Simulation summary

| crystal | symmetry | case | functional | remark | result |
|---|---|---|---|---|---|
| a shorted capacitor of polar (Pca21) Hf0.5Zr0.5O2 (001) between Pt(111) electrodes | - | 8 cation planes thick, ordered alloy, fcc Pt strained to fit the film, abrupt single-domain model, polarization counted from cubic fluorite, planes counted from the interface that the polarization points away from | r2SCAN+rVV10 | not checked against measurements; the electrode is strained by up to 5.7%; an electrode reconstructed | g(E_F) for cation layer 1 0.031 per eV per cation; g(E_F) for cation layer 2 0.0021 per eV per cation; g(E_F) for cation layer 3 0.00016 per eV per cation; g(E_F) for cation layer 4 1.3e-05 per eV per cation; g(E_F) for cation layer 5 2.6e-05 per eV per cation; g(E_F) for cation layer 6 0.00036 per eV per cation |
| cerium-doped ZrO₂ in the polar Pca2_1 phase, Ce on 6.25% of cation sites | - | clamped to the polar phase's (001) plane at -1% biaxial strain, in its own lowest orientation, one quasi-random Zr30Ce2O64 cell | PBEsol | not checked against measurements | relative energy (polar Pca2_1 film = 0) 0.0 meV per formula unit |
| Ni(EtCp)2 adsorbed on Ni-terminated δ-Ni2Si(100) (axes b < a < c) | - | - | rev-vdW-DF2 | - | d_min(C–Ni), adsorbate C to surface Ni 2.09 Å; longest C–C bond in the adsorbed species 1.53 Å; r_max(Ni–C), adsorbate-internal bonds 2.18 Å |
| MoP (molybdenum phosphide) | P6̄m2, #187 | free-standing (0001) slab, 1.75 nm thick,, 11 atomic layers, both faces Mo-terminated | PBEsol on rescaled r2SCAN geometries | this method missed its lab check on elements' work functions | electron work function 4.16 eV |
| beta-gallium oxide | C2/m, #12 | Mnᵢ migration, path: the lowest for long-range travel along one line, charge +2 | r²SCAN | not checked against measurements | migration energy 0.61 eV |
| monoclinic hafnium oxide | - | P-for-O substitution, threefold O site, charge +5, P relaxed off the site, like an interstitial beside a vacancy, no free-carrier scattering, averaged over directions | HSE06 (partly with r2SCAN force constants) + T-matrix and Boltzmann transport | the same calculation in r2SCAN missed its lab check on dopants that give free carriers; the defect's scattering is probably a little low; the host's anharmonic force constants fit less well than usual | κ_ph (T = 300 K, n_def = 1 × 10¹⁷ cm⁻³) 13.0 W/m·K; k_L (300 K, defect conc. 1e18 cm⁻³) 13.0 W/m·K; κ_ph (T = 300 K, n_def = 1 × 10¹⁹ cm⁻³) 12.3 W/m·K; phononic thermal conductivity at 300 K with 1 × 10²⁰ defects per cubic centimeter 8.83 W/m·K; κ_ph (T = 300 K, n_def = 1 × 10²¹ cm⁻³) 4.05 W/m·K |
| the gas-phase reaction SiCl2(thf) → SiCl2 + THF | - | thf: tetrahydrofuran | a collision-limit estimate on PBE0-D3(BJ) | not checked against measurements | log10 of the upper limit to the high-pressure-limit rate constant (s⁻¹) at 200 °C 9.9; log10 of the upper limit to the high-pressure-limit rate constant (s⁻¹) at 300 °C 11.4; log10 of the upper limit to the high-pressure-limit rate constant (s⁻¹) at 400 °C 12.4 |
| gas-phase reaction SiH3(CH2tBu) → SiH3 + CH2tBu | - | - | PBE0-D3(BJ) | - | Si-C bond distance to the departing ligand in the reactant complex 1.881 Å; total Wiberg-Mayer bond index to the leaving ligand 0.94; inverse compliance constant of the breaking bond 273 N/m; net Bader charge on the leaving group in the reactant -0.67 e; D_e to unrelaxed fragments 397 kJ mol⁻¹ |
| surface step CH₃OH* + F* → CH₃O* + HF* on an Mo(110) slab carrying 10.7 preadsorbed F atoms per nm² | - | 1.12 nm² cell | r2SCAN+rVV10//rev-vdW-DF2 | not checked against measurements; the layer rearranges into a lower form than its reference; the layer rearranges into a higher form than its reference, and a lower one may exist; an adsorbed state may be short-lived; the layer has a lower arrangement that the search missed | ΔE of reaction with adsorbates at infinite separation 0.11 eV |
| gas-phase dissociation CoCl2(NMe3)⁺ (in loosely held pieces) → CoCl(NMe3)⁺ + Cl | - | - | ωB97M-V//ωB97X-D3(BJ) | not checked against measurements; a ground state's spin is unsure | fragmentation energy at 0 K 1.96 eV |
| interstitial H2O (molecular or as 2 OH) in a-In-Ga-Zn-O with In:Ga:Zn = 1:4:1 | - | at a site beside a void where it rests at charge 0 as a whole molecule, with O bonded to In at 2.24 Å | HSE06 | a learned potential made the glass; not checked against measurements, and a related check on crystals missed; one site in one model | E_2OH − E_molecule 0.03 eV |
| single Cl-for-O substitution in an amorphous oxide with cation composition In:Ga:Zn = 1:1:4 | - | at an O site originally bonded to Ga at 1.85 Å, Ga at 1.85 Å, Zn at 1.92 Å, Fermi level at the conduction band minimum, against ½Cl2 and ½O2 | HSE06 (relaxed in HSE06) | a learned potential made the glass; not checked against measurements; one site in one model | defect formation energy E^f[X^q] for q = +1 2.45 eV |
| monoclinic-phase HfO₂(001) capacitor with TaN(001) electrodes | - | Ta atom (bonded to 5 N at 2.06 to 2.51 Å and 1 O at 2.13 Å; in the electrode's outer plane) in a stack | LAK ΔSCF on r2SCAN geometries | atoms' shifts narrowly missed their lab check; one small model of the interface; the stack has a lower, rebuilt form | shift in Ta 4f core-electron binding energy (CEBE) on going from TaF₅ gas (vacuum-level zero) to the solid (Fermi-level zero) -11.24 eV; E_B(Ta 4f) − mean E_B(Ta 4f, electrode interior) 0.63 eV |
| bare, flat fcc Rh(210) surface | - | primitive surface cell | r²SCAN | - | relaxation of the surface layer spacing d_12 (positive if it expands) -10.7 % |
| gaseous Mo(PMe3)2 | - | name: bis(trimethylphosphine)molybdenum | B2GP-PLYP-D3(BJ)//ωB97X-D3(BJ) | the singlet is spin-contaminated, so the true gap may differ much | singlet–quintet electronic energy gap, E(singlet) − E(quintet) 0.39 eV |
| α-quartz SiO₂(0001) with a geminal silanol density of 9.7 nm⁻² | - | etch step (*O)2SiF2 + SF4(g) → (*O)SiF3 + *OSF3 (SF4 breaking the Si-O back bond), 1.44 nm² cell | r2SCAN+rVV10 | - | ZPE correction to E_a (adsorbed state → TS) 0.01 eV; ZPE(TS) − ZPE(separated reactants) 0.03 eV; zero-point energy term in the adsorption energy of the pre-reaction complex 0.02 eV; zero-point energy difference, product minus isolated reactants 0.04 eV |
| perovskite SrTiO3 with 1 Zn for Ti and 2 Nb for Ti in 8 formula units | - | lowest arrangement found, stress-free, space group P1, pseudocubic axes a ≤ b ≤ c | PBEsol | not checked against measurements; functionals give different space groups; omits the quantum motion that keeps real SrTiO3 non-polar; includes local shifts around the defects | mean Ti polar displacement along the a axis 0.035 Å; mean polar off-centring of titanium along the b axis 0.040 Å; mean polar off-centring of titanium along the c axis 0.053 Å |
| gas-phase dissociation PtMe2⁺ → PtMe⁺ + CH3 | - | - | ωB97M-V//ωB97X-D3(BJ) | not checked against measurements; spin-contaminated; lacks the spin-orbit correction | fragmentation energy at 0 K 3.04 eV |
| wurtzite AlN with 25% Y on the cation sublattice | - | stress-free, one quasi-random Al36Y12N48 cell | r²SCAN | not checked against measurements | lattice constant a 3.288 Å; c-axis lattice constant 5.130 Å |
| Zr₅AlPb₃ | P6₃/mcm, #193 | r2SCAN structure | r2SCAN + Boltzmann transport with a constant mean free path | this method missed its lab check; the mean Hall coefficient's sign depends on the scattering that is assumed; the bands' parts of the mean Hall coefficient nearly cancel, so unequal scattering could change even its sign; so anisotropic that a polycrystal's value can lie far from the mean | ordinary low-field Hall coefficient R_H for B ∥ a at 295 K (negative for electrons) -3.13 ×10⁻¹⁰ m³/C; low-field ordinary Hall coeff. (295 K, B ∥ c, n-type negative) 4.69 ×10⁻¹⁰ m³/C; ordinary Hall coefficient R_0 in the weak-field limit at 295 K, averaged over directions (negative for electron-like carriers) -0.523 ×10⁻¹⁰ m³/C |
| Si₃N₄ glass | - | reaction Si-N + NH3 → Si-NH2 + H-N of one molecule with one Si-N bond, at one 1.8 Å bond picked for a low transition state, with the attacked Si bonded to 4 N, and the leaving N to 3 Si at angles of 114° and 115° to the bond | r2SCAN+rVV10 | not checked against measurements; a learned potential made the glass; other bonds change too | energy of the unreacted molecule adjacent to the bond vs. the isolated molecule and guest-free glass -0.74 eV |
| alpha-alumina | R3̄c, #167 | Cu-for-Al substitution, charge -2, Cu relaxed off the site, no free-carrier scattering, 1e20 defects/cm³, averaged over directions | PBEsol (partly with r2SCAN force constants) + T-matrix and Boltzmann transport | the same calculation in r2SCAN missed its lab check on dopants that give free carriers; may not be converged in the phonon mesh | LTC at 300 K with the defect modelled solely by its mass difference ΔM 32.7 W/m·K |
| gas-phase reaction HF + Si(NH2)3 → H + SiF(NH2)3 | - | second reactant: a molecular model of a K centre, which is a threefold Si with an unpaired electron; surface modeled: silicon nitride | transition-state theory with Eckart tunneling on r2SCAN-D4//ωB97X-D3(BJ) | not checked against measurements | log₁₀ of the rate coefficient in cm³ molecule⁻¹ s⁻¹ at 100 °C in the high-pressure limit -16.3; log₁₀ of the rate coefficient in cm³ molecule⁻¹ s⁻¹ at 200 °C in the high-pressure limit -15.7; log₁₀ of the rate coefficient in cm³ molecule⁻¹ s⁻¹ at 300 °C in the high-pressure limit -15.3; log₁₀ of the rate coefficient in cm³ molecule⁻¹ s⁻¹ at 400 °C in the high-pressure limit -14.9 |
| the gas-phase ion-pair formation e⁻ + ZnH(OSiMe3) → ZnH⁺ + OSiMe3⁻ + e⁻ | - | - | r2SCAN-D4//ωB97X-D3(BJ) | not checked against measurements | thermochemical reaction threshold ΔE(0 K) 9.74 eV |
| gas-phase dissociative ionization e⁻ + In(vinyl)2 → In(vinyl) + C2H3⁺ + 2 e⁻ | - | - | B2GP-PLYP-D3(BJ)//ωB97X-D3(BJ) | not checked against measurements | thermochemical reaction threshold ΔE(0 K) 9.93 eV |
| clean Ru(0001) | - | reaction [C2H5O]* + Hf(NMe2)4 → NMe2* + [C2H5O]Hf(NMe2)3 (Hf(NMe2)4 = tetrakis(dimethylamido)hafnium) at a full inhibitor layer of ethanol (bound by EtOH → C2H5O* + ½ H2; 5.7 per nm²), less one molecule per cell,, 1.57 nm² cell | rev-vdW-DF2//r2SCAN+rVV10 | not checked against measurements; the separated products may be too high | energy of the separated products relative to the separated reactants 0.10 eV |
| RuAl (ruthenium aluminide) | Pm3̄m, #221 | free-standing (111) slab, 3.01 nm thick,, 35 atomic layers, both faces Al-terminated, 300 K, current along [10-1] | r²SCAN | not checked against measurements | width-normalised Sharvin conductance G_Sh/W 34.7 G₀/nm; ballistic electrical conductance divided by cross-section area 0.892 ×10¹⁵ S/m²; specific ballistic conductance (G/A) divided by its bulk value 0.656; conductivity relative to bulk at the same constant relaxation time 0.415 |
| interstitial hydrogen in amorphous InGaZnO₄ quenched at 3 K/ps | - | 168-atom sample no. 7 | DD-PBE0 | a learned potential made the glass; the activation energy is too high, to judge by measurements | long-range migration barrier from the lowest-energy site, charge state +1 1.17 eV |
| MoCl₂Br⁺ + Cl + 2e⁻ channel in electron ionization of gaseous MoCl₃Br | - | - | PBE0-D3(BJ)//ωB97X-D3(BJ) | not checked against measurements | thermochemical reaction threshold ΔE(0 K) 12.30 eV |
| formation of the Mg(NH₂)⁺/H⁻ ion pair in electron collisions with free MgH(NH₂) molecules | - | - | B2GP-PLYP-D3(BJ)//ωB97X-D3(BJ) | not checked against measurements | thermochemical reaction threshold ΔE(0 K) 9.49 eV |
| Σ29 (423)[11-2] symmetric tilt grain boundary in rock-salt MgO | - | - | PBEsol | not checked against measurements | grain-boundary energy, γ_GB 2.268 J/m^2 |
| SiH₄ on Ni/Si-terminated NiSi(111) with preadsorbed Cp (1.3 nm⁻²) | - | 1.54 nm² cell | rev-vdW-DF2 | an adsorbed state may be short-lived | r_max(Si–H), adsorbate-internal bonds 1.50 Å |